First-principles data

cassiterite (tin(IV) oxide), Co_Sn, charge -1, spin 2, about D2h symmetry, nucleus: Sn with 6 O at 2.05 to 2.09 Å, 3.68 Å from the atom with the most spin, mean of 4 alike; r²SCAN on HSE06 geometries (remark: the isotropic part lacks core polarization); isotropic ¹¹⁹Sn hyperfine coupling a -9.19 MHz; axial ¹¹⁹Sn hyperfine coupling b (A∥ = a + 2b) -1.50 MHz